compound & symmetry & system & theory & remark & result \\
\hline
NaHf₂Te₃ & P6̄m2, No. 187 & - & r²SCAN & - & net magnetization 0.00 μB per atom \\
Sr2AlSbO6 & Fm-3m & - & r²SCAN & - & electronic contribution to the dielectric constant from r2SCAN 3.64 \\
La₂Zn₂SbAsO₂ & Pmma, No. 51 & - & the study of doping limits (r2SCAN, against HSE06's band edges) & - & depth of the n-type pinning level below the bottom of the conduction band 0.15 eV; p-type doping limit above the VBM -0.75 eV \\
KCuTe & P6₃/mmc, No. 194 & - & r2SCAN+rVV10 & - & K_0 35 GPa \\
terbium pyrogermanate (Tb₂Ge₂O₇) & C2/m, No. 12 & - & r²SCAN & - & K_0 132 GPa \\
strontium lutetium oxide (SrLu₂O₄) & Cmcm, No. 63 & - & r²SCAN & - & formation energy -3.60 eV per atom \\
tin ditelluride (SnTe₂) & Pnnm, No. 58 & - & r2SCAN+rVV10 & - & crystal density 5.95 g/cc; energy relative to competing phases 110 meV per atom; cohesive energy E_c 2.91 eV per atom; DOS(E_F) 0.26 per eV per atom \\
PdBe₄Zn & F4̄3m, No. 216 & - & r²SCAN & - & crystal density 5.92 g/cc; energy relative to competing phases -12 meV per atom; cohesive energy E_c 3.78 eV per atom; DOS(E_F) 0.15 per eV per atom \\
Sc5RhPd3Cu & P4/nmm & - & r²SCAN & the magnetic order is undecided & net magnetization 0.00 μB per atom \\
Ca₄Bi₂O & Pnma, No. 62 & - & HSE06 & - & theoretical VBM–CBM gap 1.46 eV \\
Hf2Se & P63/mmc & - & r²SCAN & - & net magnetization 0.00 μB per atom \\
AcPt₂As₂ & Pnma, No. 62 & (113) slab & r²SCAN & perhaps lowered by a distortion & E_surf 0.85 J/m^2 \\